Calculated properties

clean (010) face of orthorhombic NiSi (Pnma, shortest axis b), surface Ni atom (bonded to 5 Si, and to Ga of the adsorbate; 0.1 Å below the adsorbate-free surface's top heavy atom) beside intact adsorbed GaEt3, adsorbed at an areal density of 0.89/nm² | r2SCAN ΔSCF on r2SCAN+rVV10 geometries (remark: its lab check passed, but had no case like this; the thin slab distorts; the surface is metastable, as it has a lower form; partly dissociated, with a bond stretched by over 18%; at best metastable, as a reacted form is lower) | core-level Ni 2p3/2 binding-energy shift (relative to the substrate's own line): -0.58 eV | initial-state part of the Ni 2p3/2 shift (relative to the substrate's own line): -0.59 eV | final-state (screening) part of the Ni 2p3/2 shift (relative to the substrate's own line): 0.01 eV